{"formula": "trigonal Pb₇Sn₅Si₄", "sg": "No. 156", "xc": "LDA", "formation energy [eV/atom]": 0.28}
{"formula": "TiC2O6", "sg": "C222", "xc": "PW91", "formation energy [eV/atom]": -1.52}
{"formula": "orthorhombic Bi₂Ca₄PN", "sg": "No. 38", "xc": "r²SCAN+SOC", "remark": "doubtful: it includes the strain energy of another functional's geometry", "formation energy [eV/atom]": -0.89}
{"formula": "monoclinic TaHfSr₂O₆", "sg": "No. 12", "xc": "LAK", "remark": "doubtful: it includes the strain energy of another functional's geometry", "formation energy [eV/atom]": -3.44}
{"formula": "tetragonal lithium tetrathiophosphate", "sg": "No. 121", "xc": "PET-MAD-S 1.6+D3(BJ) (machine-learned potential)", "formation energy [eV/atom]": -1.16}
{"formula": "tetragonal ordered CsBr₀.₅I₀.₅", "sg": "No. 123", "xc": "PBEsol", "formation energy [eV/atom]": -1.79}
{"formula": "cubic SrZrO3", "sg": "Pm-3m", "xc": "PBE", "formation energy [eV/atom]": -3.26, "expt.": "SrZrO3 (Pnma): formation enthalpy = -1767.3 kJ/mol, or -3.6634 eV/atom (298 K)"}
{"formula": "rhombohedral ordered In₀.₅Ga₀.₅As₀.₅Sb₀.₅", "sg": "No. 160", "xc": "PET-OMAD-S (machine-learned potential)", "formation energy [eV/atom]": -0.17}